tetragonal CaCuF4 [I4/mcm, tetragonal]
functional: r²SCAN
maximum local moment m_max: 0.77 μ_B
magnetization: 0.00 T
energy gain of the FM state over the most stable alternative spin configuration: -2 meV per magnetic atom